Computed values

When Sn2GeSiO8 (space group P2/m) is calculated with rigid-ion Morse (force field), the bulk modulus is 253 GPa. When the point defect Te$_{\mathrm{Br}}$ in orthorhombic Rb$_3$Cs$_3$Cl$_3$IBr$_2$ (space group Cmm2, #35) (1/6 substitution) is calculated with PET-OMat-S (machine-learned potential), the substitution energy is 2.79 eV. We ran DFT-PBE on a B3 aluminum antimonide(110) slab (8.8 Å thick) and found that its surface energy is 0.54 J/m². We ran DFT-PBE on an orthorhombic TiHfGe$_2$Si$_2$(110) slab (space group F222, #22) (6.5 Å thick) and found that its work function is 4.55 eV. We ran DFT (LDA) on a half-Heusler PtTiGe(110) slab (space group F$\bar{4}$3m, #216) (4.2 Å thick) and found that its electron affinity is 4.49 eV. We ran DFT (LDA) on a (110) film of KHg2 (about 9 Å thick, with Au for the outermost Hg) and found that its density of states within about 0.2 eV of the Fermi level is 0.351 states/eV per atom. We ran PBE+rVV10L on tetragonal Sc$_2$PBr$_3$ (space group P4/mmm, #123) (remark: doubtful: it includes the strain energy of another functional's geometry) and found that its formation energy is -1.41 eV per atom. When a cubic tin telluride(110) slab (11.3 Å thick) is calculated with DFT (LDA), the work function is 4.59 eV. When SnTe (cubic, Fm-3m) is measured, the work function is 5.4 eV (298 K). We ran HSE06@PBE on a two-dimensional crystal of 3R-molybdenum disulfide (space group R3m, #160) (2L) and found that its calculated band gap is 1.74 eV. We ran DFT-PBEsol on the point defect Ga$_{\mathrm{Hg}}$ in rhombohedral ZnHgSe$_2$ (space group R3m, #160) (25% Ga doping, in-plane biaxial strain of -1%, (0001) orientation (pseudocubic {111})) (remark: doubtful) and found that its lattice constant c is 20.70 Å. When trigonal Sn$_3$CuAu$_2$ (space group P$\bar{3}$m1, #164) is calculated with DFT-PBEsol, the lattice constant a is 4.268 Å, the lattice constant c is 16.04 Å, the density is 10.68 g/cm³, the mean distance to the nearest neighbour is 2.702 Å and the shortest distance between two atoms is 2.591 Å. When a two-dimensional crystal of monoclinic NbAlN$_2$Br$_2$ (space group Pm, #6) (2L) is calculated with DFT-r2SCAN (remark: doubtful), the electron affinity is 4.34 eV.